DFT results

PBEsol ΔSCF on HSE06 geometries run on SiO2/GaN(1-100) interface, O atom (bonded to 1 Si at 1.59 Å and 1 Ga at 1.79 Å with an angle of 121°; 0.7 Å into the amorphous SiO2 from the interface) in a stack (remark: atoms' shifts narrowly missed their lab check; one small model of the interface) finished: O 1s XPS peak shift towards higher binding energy from the average position inside the amorphous SiO2 = -1.38 eV, O 1s binding-energy shift in the initial-state approximation, referenced to the mean line inside the amorphous SiO2 layer = -0.38 eV, ΔBE(O 1s) from final-state screening (vs. a-SiO2 interior average) = -1.00 eV
HSEsol run on wurtzite ZnO (P6_3mc), tin substituting for zinc (Sn_Zn), most stable geometry for each charge state (remark: not checked against measurements) finished: (+/2+) thermodynamic transition level above the valence band edge = 1.92 eV, dε(+2/+1)/dP, referenced to the VBM = 5 meV/GPa, pressure coefficient of the depth of the (+2/+1) charge transition level below the conduction band edge = 10 meV/GPa
rev-vdW-DF2 run on Al/Ir-terminated IrAl(110) with adsorbed IrCl(CO)3 (remark: this method missed its lab check; some starts fell apart, so it may be short-lived) finished: adsorbate binding energy (negative = attractive) = -3.05 eV, reaction energy of formation from solid iridium and the gases CH4, H2O, HCl and H2 = 3.27 eV
r2SCAN+rVV10 run on Rh(111) (clean surface), C atom (bonded to 3 H and Si; one of 3 alike) of intact adsorbed SiMe3(NMe2), adsorbed at an areal density of 1.01/nm² finished: shortest C–H bond length = 1.09 Å, longest C–H bond = 1.10 Å, bonded C–Si distance = 1.86 Å, height above the topmost non-hydrogen atom of the adsorbate-free surface = 3.1 Å
CCSD(T)//PBE0-D3(BJ) run on gas-phase reaction BMe3(C2H4) → BMe3 + C2H4 (remark: a ligand is only loosely held) finished: bond-breaking enthalpy at 298 K = 4.5 kJ/mol
CCSD(T)//PBE0-D3(BJ) run on gas-phase reaction SnCl4(C2H4) → SnCl4 + C2H4 (remark: not checked against measurements; a ligand is only loosely held) finished: bond-breaking enthalpy at 298 K = 8.4 kJ/mol
PBEsol + non-self-consistent spin-orbit coupling on rescaled r2SCAN geometries run on NbAs (I4_1md), isolated [110] nanowire with a diameter of 0.8 nm, made, 14 atoms/cell, cell formula Nb7As7, 300 K, I ∥ wire axis (remark: not checked against measurements; partly reconstructed from the ideal cut) finished: Sharvin conductance at a Fermi-level offset of -0.2 eV = 2.65 G₀, Sharvin conductance at a Fermi-level offset of -0.1 eV = 2.72 G₀, Sharvin conductance at a Fermi-level offset of +0.1 eV = 2.72 G₀, Sharvin conductance at a Fermi-level offset of +0.2 eV = 2.85 G₀
ωB97M-V//ωB97X-D3(BJ) run on O loss from PdO2⁺ to give PdO⁺ in the gas phase (remark: not checked against measurements; spin-contaminated) finished: reaction energy for dissociation at 0 K = 1.15 eV
r2SCAN+rVV10//rev-vdW-DF2 run on MoHI3(ads) → MoI3(ads) + H(ads) on the Mo(110) surface (remark: the same calculation in rev-vdW-DF2 missed its lab check) finished: transition-state energy relative to the adsorbed reactant = 0.30 eV
HISS run on alpha-quartz SiO2 (P3221), interstitial N, net spin 1 μB at charge -2 and 0 μB at charge -3, in a metastable form at charge -3 (remark: one charge is never the lowest (negative U); an unsure charge correction; such values missed their lab check) finished: E_opt (vertical), electron photoionization to the conduction band from charge -3 = 3.69 eV, vertical transition energy for radiative hole capture, initial charge state -3 = 5.29 eV
DD-RSH-CAM run on Pb2ZrTiO6 (R3m), Mo on Zr's site (remark: less sure for a partly filled d or f shell) finished: (+/2+) thermodynamic transition level above the valence band edge = 2.36 eV, (+/2+) thermodynamic transition level below the conduction band edge = 2.02 eV
ωB97M-V//PBE0-D3(BJ) run on gas-phase reaction WCl5(NHMe2) → WCl5 + HNMe2 (remark: this method missed its lab check; spin-orbit coupling is treated only roughly) finished: bond-breaking enthalpy at 298 K = 128.7 kJ/mol, Gibbs free energy change of the reaction at 298 K and 1 bar = 78 kJ/mol, Gibbs free energy change of the reaction at 500 K and 1 bar = 44 kJ/mol, Gibbs free energy change of the reaction at 700 K and 1 bar = 11 kJ/mol
optB88-vdW//rev-vdW-DF2 run on surface reaction Ta(NH2)I2(a) → Ta(NH)I2(a) + H(a) on the N termination of ε-TaN(10-11) (remark: this method puts whole depositions too far uphill) finished: reaction energy at infinite separation of the adsorbed species = -1.44 eV
r²SCAN run on m-ZrO2, rhodium substituting for zirconium (Rh_Zr), total magnetization (μB): 0 for q = -1, 1 for q = -2 (remark: one charge is never the lowest (negative U); the host also self-traps holes; such energies were too low in their lab check) finished: vertical transition energy for radiative hole capture, initial charge state -2 = 2.05 eV
optB88-vdW on rev-vdW-DF2 geometries run on bare monoclinic HfO2(-111), ordered monolayer of the thiol C11H25NS (R-SH → RS* + H*, R = 11-aminoundecyl, H* on a surface anion), 4.58 molecules per nm², 2 per cell (remark: this kind of calculation missed its lab check; such changes were mostly too negative; protons moved, so the layer isn't quite the equation's product) finished: ΔΦ (vacuum level shift, no band bending) = -0.44 eV
RPBE on rescaled r2SCAN cells run on glassy ZrB2, ISPIN = 1 (remark: not checked against measurements; a learned potential made the glass) finished: mass density = 5.48 g/cc
transition-state theory on HSE06-D3(BJ)//r2SCAN+rVV10 run on OH-terminated amorphous Al2O3 (7.2 OH nm⁻²), MoCl5 adsorbed on a full inhibitor layer of methanesulfonic acid (bound by MeSO3H + OH* → CH3SO3* + H2O; 3.6 per nm²), at a gas pressure of 10 Pa, in a 1.11 nm² simulation cell (remark: not checked against measurements; one patch of a glass that a learned potential made; the slab has a lower form; with estimated vibrations) finished: log10 of the equilibrium fractional coverage of the molecular (non-dissociated) precursor state at 400 °C, ignoring its reactions = -6.9
r²SCAN run on amorphous mixed oxide of indium, gallium and zinc in the atomic proportions 4:1:1, Ga atom (bonded to 4 O and 1 H; to 4 O without the defect; 1.74 Å from the defect) at interstitial H (charge -1; as H on metal; nearest metals Zn at 1.7 Å, Ga at 1.7 Å, Zn at 2.3 Å, Zn at 2.7 Å and Ga at 3.1 Å) (remark: such values missed their lab check; a learned potential made the glass; usually not the lowest form at this charge; the sign means little, as η is near 1) finished: ⁷¹Ga QCC (C_Q) = -7.1 MHz, electric-field-gradient (EFG) asymmetry η = 0.92
HSE06 (relaxed in HSE06) run on molecular O2 interstitial defect in a-InGaZnO4 cooled at a rate of 3 K ps⁻¹, void-adjacent site, q = 0 geometry: triplet O2, d(O–Zn) = 2.43 Å, no metal bond on the second O, EF = E_CBM, referenced to gas-phase O2 (remark: a learned potential made the glass; not checked against measurements, and a related check on crystals missed; without dispersion; one site in one model; includes a lasting rearrangement of the glass) finished: formation energy in charge state 0 = 1.10 eV
rev-vdW-DF2//r2SCAN+rVV10 run on HfF4(100), reaction Hf(Me2amd)2* + F* + H(Me2amd)(g) → Hf(Me2amd)3* + HF(g) (Me2amd = N,N'-dimethylacetamidinate) at a top Hf atom (originally bonded to 6 F), 1.52 nm² cell (remark: not checked against measurements; a state may be metastable) finished: ligand uptake energy (negative = exothermic) = 0.76 eV
PBEsol ΔSCF on r2SCAN+rVV10 geometries run on bare TiN(100) surface, C atom (bonded to 3 C, and to Ti of the surface) of intact adsorbed benzaldehyde, adsorbed at an areal density of 0.86/nm² (remark: not checked against measurements) finished: core-level C 1s binding-energy shift (relative to C bonded to 3 C in gaseous benzaldehyde, after adding the adsorbate-free surface's work function) = -2.89 eV
r2SCAN-D4/SMD//B3LYP-D4 run on the aqueous cleavage of the Si-As bond of SiH2(OH)-AsH2 (a cluster model of arsenic-doped silicon) by F⁻, 3 further explicit waters, etchant at 1 mol/L, associative path (remark: this method missed its lab check; the change with temperature is unreliable) finished: log10 of the per-bond transition state theory rate in s⁻¹ at 80 °C in 1 M etchant = 5.4
rev-vdW-DF2 run on decomposition of chemisorbed or physisorbed AlF2I to surface-bound AlFI and F on Al/Co-terminated CoAl(110) (remark: this method puts whole depositions too far uphill; a pose with a barely broken bond is lower; a bond is so stretched that an adsorbate may be little more than its pieces) finished: reaction energy at infinite separation of the adsorbed species = -0.37 eV
HSE06 (relaxed in HSE06) run on Cl occupying the oxygen site in amorphous 2:1:2 In-Ga-Zn oxide, Fermi level at the CB minimum, reservoirs ½Cl2 and ½O2 (remark: a learned potential made the glass; not checked against measurements) finished: formation energy spread (1σ) over sites at charge +1 = 0.41 eV
r2SCAN-D4//ωB97X-D3(BJ) run on gaseous WI2, name: tungsten diiodide finished: triplet–quintet electronic energy gap, E(triplet) − E(quintet) = 0.91 eV
ωB97M-V//ωB97X-D3(BJ) run on gaseous W(NH2)3, name: triamidotungsten finished: W(5d) character of the hole left by vertical ionisation = 92 %, H(1s) character of the hole left by vertical ionisation = 6 %, r_rms (ionized orbital, vertical ionization) = 1.3 Å
r2SCAN+rVV10 with PBEsol's Born charges and ε∞ run on perovskite-type CaTiO3 co-doped on the Ti sublattice with 1 Ga and 1 Nb per 8 formula units, lowest-energy configuration found, zero stress, space group P1, pseudocubic axes a ≤ b ≤ c, single-domain response at 0 K and constant strain (remark: this method missed its lab check; functionals disagree on how polar it is; the cell is polar, so this may be a frozen ferroelectric's response; r2SCAN+rVV10 overestimates undoped CaTiO3's permittivity) finished: smallest principal value of the zero-frequency dielectric tensor = 104, second-largest principal static dielectric constant = 126, static dielectric constant κ along the highest-permittivity principal axis = 352
CCSD(T)//ωB97X-D3(BJ) run on dissociative electron attachment to gas-phase SiHF2Cl yielding F⁻ and SiHFCl (remark: not checked against measurements) finished: thermochemical threshold at 0 K = 3.55 eV
ωB97X-D3(BJ) run on gaseous NiCp(OH), name: (cyclopentadienyl)(hydroxo)nickel finished: minimum Ni–C distance between central atom and ligand = 2.151 Å, longest center-to-ligand Ni–C distance = 2.182 Å, nickel–oxygen distance = 1.759 Å, Cp(centroid)–Ni–O = 165 °
HISS + transition-state theory with a kT/h prefactor run on an N vacancy near the interface of Al2O3 on Al0.25Ga0.75N(0001), 1.5 Å into the Al0.25Ga0.75N from interface 1, the Ga face, (0001), of Al0.25Ga0.75N against Al2O3, total charge +2, reaction: H in the N vacancy → the vacancy + H on a nearby anion (remark: one path at one site in one model; not checked against measurements) finished: log10 kf (kf in s⁻¹, ZPE-corrected) at 125 °C = -11.9, log10 kf (kf in s⁻¹, ZPE-corrected) at 400 °C = -1.5
rev-vdW-DF2//r2SCAN+rVV10 run on Si(001) 2×1 surface with the first layer replaced by Ge, without co-adsorbates, reaction PH* → P* + H* (decomposition of an adsorbed fragment; the group's H moves to a surface Ge atom that is two bonds from its site) bridging the two atoms of one dimer (Ge and Ge), in-plane supercell area 2.36 nm² (remark: r2SCAN+rVV10 missed its lab check on barriers) finished: energy barrier = 1.34 eV, backward reaction barrier = 1.03 eV
HSE06 on r2SCAN+rVV10 geometries run on monoclinic (P21/c) HfO2 with Al on 6.25% of the cation sites, Y on 6.25% of the cation sites and compensating vacancies on 3.12% of the O sites, stress-free, one quasi-random Hf28Al2Y2O62 cell (remark: not checked against measurements; the polar phase is strongly distorted) finished: total energy difference with respect to the polar Pca2_1 polymorph = -59.1 meV per formula unit